Task: estimate the DFT-HSE06 result for a substitutional Hf impurity at the Zr site adjacent to a substitutional Nb impurity at the Zr site in baddeleyite (ZrO₂) (charge -1, spin 1, about C1 symmetry, nucleus: Zr with 7 O at 2.07 to 2.26 Å, 3.43 Å from the atom with the most spin) (remark: hardly checked against measurements for such a metal; the isotropic part lacks core polarization).
Answer: anisotropic component (A∥ − A_iso)/2 of the ⁹¹Zr hyperfine tensor 0.21 MHz